Simulation summary

1. MgPb2HgTe4 (space group No. 6): r2SCAN average distance from the Pb site to its 4 nearest neighbors 3.241 Å
2. CaLaLiS3 (space group No. 12): GAM CBM effective mass 1.01 m₀
3. TiMo3N4 (space group No. 187): r²SCAN-L average DOS within approximately ±0.2 eV of the Fermi level 0.460 states/eV per atom
4. Rb2TiF4Cl2 (space group No. 12): LDA (remark: doubtful) CBM effective mass 7.33 m₀
5. In2Al4AsSb5 (space group P3m1): PBEsol G_Hill 25.56 GPa, Young's modulus E in the Hill approximation 65.72 GPa, elastic stiffness coefficient c11 88.35 GPa, elastic stiffness coefficient c12 35.21 GPa, elastic stiffness coefficient c13 28.50 GPa, elastic stiffness coefficient c33 98.80 GPa
6. Ta2Sn2S7Se (space group P3m1), -0.75% uniaxial strain along [11-20]: rVV10 (remark: without LO-TO splitting) highest optical phonon frequency at Γ 357 1/cm
7. Zr2Se (space group No. 194): LDA lowest Γ-point phonon frequency excluding acoustic modes (imaginary reported as negative) 80.42 1/cm
8. Ga3AlP2Sb2 (space group No. 156): LDA E_form -0.23 eV/atom
9. HfTa2 (space group P-62m): r²SCAN+rVV10 (remark: doubtful: it includes the strain energy of another functional's geometry) E_form 0.28 eV/atom
10. Zn2Cd2SeTe3 (space group No. 38): r2SCAN CBM effective mass 0.11 m₀
11. LiLaS2 (space group No. 164): PBEsol G_Hill 12.13 GPa, Young's modulus E in the Hill approximation 32.88 GPa, elastic stiffness coefficient c11 91.20 GPa, elastic stiffness coefficient c12 30.40 GPa, elastic stiffness coefficient c13 6.86 GPa
12. ordered Ge0.25Si0.75 (space group No. 12): r²SCAN+rVV10 computed band gap 0.68 eV
13. In5B2Sb3As4 (space group No. 160): OFR2 (remark: doubtful: it includes the strain energy of another functional's geometry) E_form 0.09 eV/atom
14. LuScAs2O8 (space group No. 82): r2SCAN V/N 10.8 Å³/atom
15. CoPt2Al4 (space group No. 166): MACE-MPA-0 (machine-learned potential) V/N 14.9 Å³/atom
16. Ti6ZnSn2 (space group P-62m): r2SCAN crystallographic density D_x 6.031 g/cm³, avg. NN distance r_NN 2.694 Å, lattice parameter a 7.307 Å, c 3.514 Å, average distance from the Zn site to its 9 nearest neighbors 2.632 Å
17. CdAu2Al (space group No. 123): rMS-RPBEl V/N 17.6 Å³/atom
18. BaHfF6 (space group No. 166): PET-MAD-S 1.6 (machine-learned potential) V/N 15.4 Å³/atom
19. GaAl2N2P (space group No. 8): HSE06 computed smallest valence-to-conduction band gap at the same k-point 0.939 eV
20. CsIrSe2 (space group No. 164): PBEsol CBM effective mass 0.39 m₀
21. RbBaAgVSe4 (space group No. 82): PBEsol computed band gap 0.00 eV
22. NbCrCo (space group No. 74), at 12 GPa: PET-OMat-S (machine-learned potential) lowest Γ-point phonon frequency excluding acoustic modes (imaginary reported as negative) 137.3 1/cm
23. ScAgCuZn (space group F-43m): PET-MAD-S 1.6 (machine-learned potential) V/N 16.0 Å³/atom
24. Ga3PAs2 (space group No. 119), biaxially strained by -1.2% in the (001) plane: LMBJ computed band gap 1.98 eV